Calculated properties

Q: What does PBEsol give for GaAlN₂ (P3m1, no. 156) (under biaxial strain of -1.5% in the (0001) plane)?
A: The hole mass (harmonic mean over directions) is 0.671 m_e, the energy relative to the unstrained cell is 6.997 meV/atom and the mean in-plane stress, positive in tension is -7.010 GPa.

Q: What does r²SCAN give for PbCdSe₂ (P3m1, no. 156) (at a pressure of 2 GPa) (remark: doubtful)?
A: The hole mass (harmonic mean over directions) is 0.532 m_e.

Task: estimate the MS2 result for Mg₃CdZn₂S₆ (P3m1, no. 156).
Answer: hole mass (harmonic mean over directions) 0.672 m_e

Q: What does r²SCAN give for Mg2ZnO3 (P-3m1)?
A: The hole mass (harmonic mean over directions) is 1.112 m_e.